When the titanium molybdenum ruthenium nitride Ti2MoRuN4 [P-6m2] is calculated with HISS, the average volume per atom is 10 Å³/atom. When Ta4CrMo intermetallic [Amm2] is calculated with DFT-PBEsol, the average volume per atom is 16 Å³/atom. When Fe3Co3Pd2 intermetallic [Fmmm] is calculated with DFT-r2SCAN (remark: doubtful: it relaxed to a cell whose proportions differ from the given one's by over 8%), the average volume per atom is 13 Å³/atom. We ran DFT-PBEsol on Gd4BiSbC4 [P4/mmm] and found that its average volume per atom is 20 Å³/atom. When PbCd4S3Se2 [C2/m] is calculated with DFT-PBEsol (remark: doubtful: the gap is so narrow that the bands may be inverted), the harmonic average of the effective mass of holes over crystal directions is 0.370 mₑ. When Ti4TaCu5 intermetallic [P4/mmm] is calculated with DFT-r2SCAN, the R at 589 nm is 50.32 %, the refractive index at a wavelength of 589 nm is 2.302, the refractive index at a wavelength of 193 nm is 1.360 and the optical extinction coefficient at a wavelength of 193 nm is 2.073. When YCl3 [Pmmn] is calculated with r2SCAN+D3(BJ), the 50th-percentile optical transition energy is 9.049 eV. When 1T-VSeS [P3m1] is calculated with PBEsol+DMFT, the largest long-lived d-shell local moment in the paramagnetic state is 0.491 μB, the max. instantaneous d moment is 1.874 μB and the mass enhancement factor is 1.470. When In3Ga4P4As3 [R3m] (-3% biaxial strain parallel to (0001)) is calculated with SevenNet-l3i5 (machine-learned potential), the average volume per atom is 23 Å³/atom. When the lanthanum aluminum fluoride LaAlF6 [Fm-3m] is calculated with DFT-r2SCAN (remark: doubtful), the harmonic average of the effective mass of holes over crystal directions is 5.808 mₑ. We ran MVS on CoCuAl5 intermetallic [R3m] and found that its theoretical Eg is 0.0 eV. When Mg4STe3 [R3m] is calculated with DFT-HSE06, the theoretical Eg is 2.6 eV.